{"compound": "corundum-type Ga2O3", "system": "sulfur on the oxygen site, neutral defects, 1 × 10²⁰ cm⁻³, directionally averaged", "method": "r²SCAN + T-matrix and Boltzmann transport", "remark": "this method missed its lab check", "lattice thermal conductivity at 300 K (with only the defect's mass change) [W/(m K)]": 16.3, "lattice thermal conductivity at 300 K (with only the defect's force-constant change) [W/(m K)]": 14.7}
{"compound": "(101) face of alpha-cristobalite SiO2 carrying 4.9 hydroxyls per square nanometre as single silanols", "system": "surface O atom (bonded to Si, and to Sb of the adsorbate; 0.4 Å below the adsorbate-free surface's top heavy atom) beside the adsorbed product of the step O-Sb(NMe2)2* + H → O-Sb(NMe2)(NMeCH2)* + H2 (earlier: Sb(NMe2)3 binds at O-H and loses NMe2 as HNMe2), coverage 0.61 × 10¹⁴ cm⁻²", "method": "r²SCAN on r²SCAN+rVV10 geometries", "remark": "the product may have lower forms; less sure, as electrons probably drifted into a level that the hole pulls down", "Bader charge of O (with the core hole, counting its charge) [e]": -0.86}
{"compound": "HfSiO4 in non-crystalline form", "system": "reaction Si-O + CH3OH → Si-OCH3 + H-O of one molecule with one Si-O bond, lowest-lying among such bonds considered", "method": "r²SCAN+rVV10", "remark": "barely checked against measurements; a learned potential made the glass; probably about 0.2 eV too low, to judge by coupled cluster on molecules; the search is unsure in glasses with a metal; the molecule may have easier ways to react; the attacked bond doesn't fully break", "transition-state energy (relative to the free gas and the empty glass) [eV]": 0.30}
{"compound": "an intermediate of the gas-phase ligand exchange Sc(Me-amd)Cp2 + AlH3 → ScH(Me-amd)Cp + AlH2Cp", "system": "singlet, with both the old and the new bonds; Me-amd: N,N'-dimethylacetamidinate", "method": "PBE0-D3(BJ)//ωB97X-D3(BJ)", "remark": "not checked against measurements", "enthalpy at 298 K relative to the separated reactants [kJ/mol]": -57.0}
{"compound": "Si0.5Ge0.5(100)-(2×1):H (one H per dimer atom)", "system": "etch step (*Ge)(*Si)GeF2 + HF(g) + H2O(g) → (*Si)GeF3 + *GeH + H2O(g) (HF breaking the Ge-Ge back bond, with H2O as the proton's relay; once the site has reacted with 1 HF), reacting Ge with initial Ge–F 1.75, 1.77 Å, Ge–Si 2.39 Å and Ge–Ge 2.42 Å, 2.42 Å bond cleaved, 1.22 nm² supercell", "method": "r²SCAN+rVV10", "remark": "one random arrangement of the alloy", "Ge-F distance at the transition state (a bond that the reaction forms) [Å]": 1.76, "O-H distance at the transition state (a bond that the reaction forms) [Å]": 0.97, "Ge-H distance at the transition state (a bond that the reaction forms) [Å]": 1.94, "F-H distance at the transition state (a bond that the reaction breaks) [Å]": 2.66, "O-H distance at the transition state (a bond that the reaction breaks) [Å]": 1.17, "Ge-Ge distance at the transition state (a bond that the reaction breaks) [Å]": 3.28}
{"compound": "cubic ordered ZnSe0.25S0.75", "space_group": "P-43m", "system": "tin on the zinc site, chemically ordered alloy, elemental reservoirs (Δμi = 0 for all species)", "method": "r²SCAN with HSE06 band edges", "remark": "not checked against measurements", "formation energy with Fermi level in mid gap [eV]": 2.42, "most stable charge with Fermi level in mid gap [e]": 1}
{"compound": "clean bixbyite In2O3(111) surface", "system": "O atom (bonded to C, and to In of the surface; accepting an H bond from O) of intact adsorbed acetylacetone (enol), coverage 0.56 × 10¹⁴ cm⁻²", "method": "r²SCAN+rVV10", "remark": "at best metastable, as a reacted form is lower", "bond length O-C [Å]": 1.35, "bond length O-In (to the surface) [Å]": 2.20, "hydrogen-bond length from H to its acceptor (accepted from O) [Å]": 1.48, "height above the adsorbate-free surface's top heavy atom [Å]": 0.9}
{"compound": "amorphous HfO2 with 6.7 OH per nm²", "system": "Cl atom (bonded to Ga; accepting an H bond from O; one of 2 alike) of intact adsorbed GaCl3, coverage 0.84 per nm²", "method": "PBEsol ΔSCF on r²SCAN+rVV10 geometries", "remark": "its lab check passed, but had no case like this; one small patch, and a learned potential made the glass; a bond of the surface opens", "core-level Cl 2p3/2 binding energy (from the vacuum level of the adsorbate-free surface, calibrated to one measured line) [eV]": 204.04}
{"compound": "interstitial S in the subsurface of Si-terminated PtSi(011)", "system": "axis convention b < a < c, θ(S) = 1.3 nm⁻², preferred site between 2.37 and 4.73 Å deep", "method": "RPBE on rescaled rev-vdW-DF2 geometries", "remark": "the same calculation in rev-vdW-DF2 missed its lab check on pure metals; metastable, as a structure with a displaced host atom lies lower", "absorption energy (S taken from gaseous H2S minus H2, negative if exothermic) [eV]": 3.73, "energy relative to S on the surface [eV]": 4.34}
{"compound": "aqueous-phase [VO(C6H5O7)(OH)(H2O)]−", "system": "octahedral, singlet, ligand bound by 1 alcohol O and 2 carboxyl O, protonated at carboxyl O; ligand, in any protonation state: citrate", "method": "ωB97M-V/SMD//B3LYP-D4 with 12 explicit outer waters", "total intrinsic atomic orbital charge on the outer waters [e]": -0.15}
{"compound": "cubic ordered AlSb0.75As0.25", "space_group": "P-43m", "system": "potassium at an interstitial site, atomically ordered alloy", "method": "r²SCAN+rVV10", "Bader charge of the K atom (defect charge +1) [e]": 0.60}
{"compound": "perovskite CaTiO3 with 1 Ca replaced by Sr and 1 Ti by Hf in a supercell of 8 formula units", "system": "single SQS, zero stress, space group P1, pseudocubic axes with a ≤ b ≤ c", "method": "LDA", "remark": "the same calculation in PBEsol on the r2SCAN+rVV10 structure missed its lab check", "optical permittivity along a": 6.01, "optical permittivity along b": 5.98, "optical permittivity along c": 5.97}
{"compound": "R3m InGaZnO4 with 11.1% of the Zn atoms replaced by Ta (1.4×10²¹ cm⁻³)", "system": "gallium and zinc occupying different crystal layers, neutral dopant superlattice, r2SCAN cell parameters of the undoped host, site symmetry m (Cs), SOC excluded", "method": "r²SCAN", "remark": "not checked against measurements; another form is close in energy, and other methods may prefer it", "magnetic moment per dopant [μB]": 1.04, "magnetic moment on Ta [μB]": 0.70, "magnetic moment on Ta's neighbors [μB]": 0.02}
{"compound": "amorphous oxide with a metal composition of In:Ga:Zn = 5:1:6", "system": "Zn atom (neighbours O at 1.94, 2.01 and 2.10 Å; H at 1.58 Å; nearest metal Zn at 2.73 Å; 1.58 Å from the defect) at interstitial H (charge -1; as H on metal; nearest metals Zn at 1.6 Å, In at 2.6 Å, Zn at 2.7 Å, Ga at 3.1 Å and Zn at 3.1 Å)", "method": "LAK ΔSCF on r²SCAN geometries", "remark": "not checked against measurements; a learned potential made the glass; usually not the lowest form at this charge; includes a lasting rearrangement of the glass; without the cell's charged background, about 0.2 eV higher per unit of positive charge", "core-level Zn 2p binding-energy shift (relative to its element's mean in the defect-free film) [eV]": 0.19}
{"compound": "clean (110) surface of GaAs", "system": "reaction PH3(g) → PH2* + H* (dissociative adsorption; PH2 goes to the Al atom and H to the As atom) at two bonded surface atoms (bare Al and bare As), 1.35 nm² surface cell", "method": "rev-vdW-DF2//r²SCAN+rVV10", "remark": "r2SCAN+rVV10 missed its lab check on barriers", "activation barrier (from the adsorbed state) [eV]": 1.32, "transition-state energy (relative to the separated reactants) [eV]": 0.48, "reverse barrier [eV]": 1.07}
{"compound": "SnSSe (Se/Sn/S, bottom to top) atop monolayer SnSe2, AbC BaC stacking", "system": "stacking notation starts at the bottom, capitals mark anions, common in-plane lattice imposed on the layers", "method": "HSE06-D3(BJ) on r²SCAN+rVV10 geometries", "remark": "not checked against measurements", "electrostatic potential step (vacuum above minus below) [mV]": -323.9}
{"compound": "the aqueous cleavage of the Ge-Si bond of GeH2(OH)-SiH3 (a cluster model of SiGe) by HF2⁻ with NH4⁺", "system": "3 further explicit waters, etchant at 1 mol/L, its parts already together, direct path with no adduct", "method": "PBE0-D3(BJ)/SMD//B3LYP-D4", "remark": "this method missed its lab check; ωB97M-V's barriers for Ge and SiGe are far above those from measured etch rates", "Gibbs energy barrier at 25 °C (largest rise from the reactants or any minimum reached first) [kJ/mol]": 147.6, "log10 of the Eyring rate per bond in s⁻¹ (25 °C, 1 mol/L of preassociated etchant)": -13.1}
{"compound": "AlHF2* → AlHF* + F* on Ir(111)", "method": "optB88-vdW//rev-vdW-DF2", "remark": "the same calculation in rev-vdW-DF2 missed its lab check; no saddle was found on the path; the top lies below the separated reactants or products", "energy of the proposed path's top relative to the gas-phase reactant [eV]": -1.40}
{"compound": "wurtzite GaN", "space_group": "P6_3mc", "system": "complex formed by lithium on the gallium site and zinc on the gallium site, lowest formation energy configuration for each q", "method": "DD-r²SCAN", "remark": "the pair may not be bound; its two charges lie on unlike sites or axes; not checked against measurements", "transition level above valence band (-1/-2) [eV]": 1.33, "pressure coefficient of the transition level's height above the valence band (-1/-2) [meV/GPa]": -4, "pressure coefficient of the transition level's depth below the conduction band (-1/-2) [meV/GPa]": 42}
{"compound": "gas-phase dissociative electron attachment e⁻ + TiH(vinyl)3 → Ti(vinyl)3 + H⁻", "method": "CCSD(T)//ωB97X-D3(BJ)", "remark": "not checked against measurements; some of this molecule's thresholds have a large triples correction", "thermochemical threshold energy at 0 K [eV]": 1.88}
{"compound": "MgO", "space_group": "Fm-3m", "system": "Ga on Mg's site next to N on O's site, in its lowest form at each charge", "method": "r²SCAN", "remark": "the supercell may bias an open shell's anisotropy; not checked against measurements", "lowest principal value of the elastic dipole (positive if it expands the crystal) (charge +1, Fermi level at the valence band top) [eV]": -0.4, "middle principal value of the elastic dipole (positive if it expands the crystal) (charge +1, Fermi level at the valence band top) [eV]": 1.4, "highest principal value of the elastic dipole (positive if it expands the crystal) (charge +1, Fermi level at the valence band top) [eV]": 6.2}
{"compound": "BPSG with an atomic ratio B:P:Si = 3:2:14 (modeled as Si28B6P4O75)", "system": "reaction B-O + HBr → B-Br + H-O of one molecule with one B-O bond, one bond selected for low product energy, r = 1.35 Å, CN(attacked B) = 3 O, CN(leaving O) = 1 B + 1 Si, angle at the leaving atom 134°", "method": "rev-vdW-DF2 on r²SCAN+rVV10 geometries", "remark": "not checked against measurements; the glass is a bond-switching model", "energy of the molecule beside the bond before it reacts (relative to the free gas and the empty glass) [eV]": 0.28}
{"compound": "V_O defect in amorphous In-Sn-Zn oxide, In/Sn/Zn = 4/1/1", "system": "mean value over the sites", "method": "HSE06", "remark": "a learned potential made the glass; probably too shallow; leaves out levels buried in the valence band, so may be too shallow; some of its traps are shallow in r2SCAN, and may ionise in a larger cell", "filled Kohn-Sham defect level relative to the conduction band minimum (charge 0) [eV]": -0.76}
{"compound": "interstitial H near the Ge(001)/Al2O3 interface", "system": "0.3 Å into the Ge from interface 2, the lower (001) face of Ge against Al2O3, bonded to 1 O at charge +1, bonded to 1 O at charge -1, Fermi level at the VBM of Ge, against H2 molecules", "method": "r²SCAN", "remark": "one site in one model; its rebonding leaves an atom further out short of a bond; not checked against measurements", "formation energy (charge 0) [eV]": 1.60}
{"compound": "molecule of N2 occupying an interstice in an amorphous oxide of In and Zn in the atomic ratio 1:5", "system": "mean across sites adjacent to voids", "method": "r²SCAN + transition-state theory", "remark": "a learned potential made the glass; not checked against measurements; a lower hop is often missed; one hop doesn't show how mobile it is", "log10 of the lowest-barrier hop's rate per second (charge 0, N2 moves to another place, at 100 °C)": -7.3, "log10 of the lowest-barrier hop's rate per second (charge 0, N2 moves to another place, at 250 °C)": -1.4, "log10 of the lowest-barrier hop's rate per second (charge 0, N2 moves to another place, at 400 °C)": 1.8}
{"compound": "cubic AlMo3", "space_group": "Pm-3n", "system": "Cr3Si-type crystal, [100] shear loading on (011), cell otherwise free to relax", "method": "PBEsol", "remark": "the same calculation in r2SCAN missed its lab check", "ideal shear strength (first peak of the true stress) [GPa]": 24.4}
{"compound": "SiBr3CH3(a) → SiBr2CH3(a) + Br(a) on the Si-terminated (110) face of Mo5Si3", "method": "rev-vdW-DF2", "remark": "not checked against measurements; an adsorbed state has a lower form, perhaps behind a barrier", "reaction energy (each species adsorbed separately) [eV]": -1.65}
{"compound": "SiH3Cl on IrSi(011) (axes b < a < c), Si termination, precovered with 7.6 Si per nm²", "system": "surface cell area 1.57 nm²", "method": "RPBE//rev-vdW-DF2", "remark": "the same calculation in rev-vdW-DF2 missed its lab check on clean surfaces", "adsorption energy (negative if bound) [eV]": 0.22}
{"compound": "NiSi(010) (clean surface, Pnma indexing, b = shortest axis)", "system": "S atom (bonded to H and C, and to Ni of the surface) of intact adsorbed BuSH, coverage 0.89 × 10¹⁴ cm⁻²", "method": "r²SCAN ΔSCF on r²SCAN+rVV10 geometries", "remark": "its lab check passed, but had no case like this; the thin slab distorts; the surface is metastable, as it has a lower form; at best metastable, as a reacted form is lower", "core-level S 2p3/2 binding energy (from the Fermi level, calibrated to one measured line) [eV]": 163.68}
{"compound": "wurtzite AlN with Sr on 12.5% of the cation sites and Hf on 12.5% of the cation sites", "system": "stress-free, one quasi-random Al36Sr6Hf6N48 cell, single domain", "method": "HSE06", "remark": "the same calculation in r2SCAN+rVV10 missed its lab check", "piezoelectric constant d33 [pm/V]": 8.2, "piezoelectric constant d31 [pm/V]": -3.6, "piezoelectric constant d15 [pm/V]": -3.9, "piezoelectric constant d33,f of a clamped film (along c) [pm/V]": 5.19}
{"compound": "near-interface Ga vacancy in a pseudomorphic Al0.25Ga0.75N/GaN(0001) heterostructure", "system": "4.2 Å into the Al0.25Ga0.75N from interface 1, the Ga face, (0001), of GaN against Al0.25Ga0.75N, at a site bonded to 4 N, Fermi level at the VBM of GaN, against α-Ga", "method": "r²SCAN", "remark": "one site in one model; the defect moves or rebonds away from this site; not checked against measurements", "formation energy (charge +2) [eV]": 7.73}
{"compound": "amorphous SiO2 on amorphous InGaZnO4 (model 2)", "system": "O atom (bonded to 1 Ga at 1.82 Å, 1 Zn at 1.98 Å and 1 In at 2.05 Å; 2.1 Å from the defect's centre; 1.8 Å into the amorphous InGaZnO4 from the interface) at a Ga vacancy with added H (charge -2; 1.1 Å into the amorphous InGaZnO4 from the interface) in a stack", "method": "PBEsol ΔSCF on HSE06 geometries", "remark": "atoms' shifts narrowly missed their lab check; one small model of the interface; includes a wider rearrangement of the stack; atoms move off their sites", "core-level O 1s binding-energy shift (relative to the mean line inside the amorphous InGaZnO4 without the defect) [eV]": -0.99, "initial-state part of the O 1s shift (relative to the mean line inside the amorphous InGaZnO4 without the defect) [eV]": -1.20, "final-state (screening) part of the O 1s shift (relative to the mean line inside the amorphous InGaZnO4 without the defect) [eV]": 0.21}